First-principles data

At the r2SCAN+rVV10 level, C11H12CuMoN2O9P2 (P-1) shows a mean Bader charge (O) of -1.32 e. At the r²SCAN level, Ba2SrZn (P4mm) shows a mean Bader charge (Ba) of 0.40 e, a mean Bader charge (Sr) of 0.85 e and a mean Bader charge (Zn) of -1.61 e. At the r²SCAN level, DyPN2 (Pmmn) shows a mean Bader charge (Dy) of 2.09 e, a mean Bader charge (P) of 1.89 e and a mean Bader charge (N) of -1.99 e. According to r²SCAN, GaTi2S4 (Fd-3m) has a mean Bader charge (Ga) of 1.29 e, a mean Bader charge (Ti) of 1.64 e and a mean Bader charge (S) of -1.14 e.